{"formula": "NO on P's site in free-standing monolayer phosphorene", "xc": "dielectric-dependent range-separated hybrid r2SCAN", "stable charge state at midgap Fermi level [e]": 0.00, "q of the only stable charge state [e]": 0.00}
{"formula": "In_S in free-standing monolayer 1T-HfS₂", "xc": "dielectric-dependent range-separated hybrid r2SCAN", "remark": "a further charge may be stable", "stable charge state at midgap Fermi level [e]": 2, "upper end of the range of stable charges [e]": 2, "most negative stable charge state [e]": 0.00}
{"formula": "coplanar Te_S–V_S defect pair in 2D 2H-MoS₂ (free-standing monolayer)", "xc": "rev-vdW-DF2", "stable charge state at midgap Fermi level [e]": 0.00}
{"formula": "Ni adatom on free-standing monolayer SnS (puckered)", "xc": "dielectric-dependent range-separated hybrid r2SCAN", "remark": "a charge is only barely stable", "stable charge state at midgap Fermi level [e]": 0.00, "upper end of the range of stable charges [e]": 2, "most negative stable charge state [e]": -2}